r²SCANh predicts that Cu16MgGa6ZrB8S32 (space group P-4) has a calculated energy band gap of 1.6 eV.